Within vdW-DF-cx, CoSnF6 (I4/m) (spins alternating (101) planes) (remark: doubtful: it includes the strain energy of another functional's geometry) is found to have a total energy with respect to the ferromagnetically initialised solution of -492.6 meV per Co atom.

InGa2TeSe2 (P3m1, no. 156) (+2% equibiaxial strain in (0001), other strain components zero) was studied in r2SCAN+D3(BJ), where its calculated band-gap energy equals 0.28 eV.

ZrNbAg6 (Amm2) was studied in PBEsol, where its E_f equals 0.17 eV atom⁻¹.

Within SevenNet-l3i5 (machine-learned potential), Li2CdSiS2Se2 (Pm, no. 6) is found to have an E_f of -0.90 eV atom⁻¹.

ordered Ga0.875Al0.125N (Cm, no. 8) (external pressure of 6 GPa) was studied in GFN1-xTB (tight binding), where its average volume per atom equals 12.2 Å3/atom.

Within PET-OMat-S (machine-learned potential), ZrLiGe (I4/mmm, no. 139) is found to have an average volume per atom of 18.0 Å3/atom.

Within HSE06, SrTlAlSe4 (P4/nbm, no. 125) is found to have a ρ of 5.084 g/cm³, an average nearest-neighbor distance ⟨d_NN⟩ of 2.566 Å, a lattice parameter a of 7.870 Å, a lattice constant c of 6.696 Å and a mean bond length between the Tl site and its 4 nearest neighbours of 2.675 Å.

NaCuC2 (P4/mmm) was studied in r2SCAN, where its conduction-band effective mass equals 0.34 mₑ.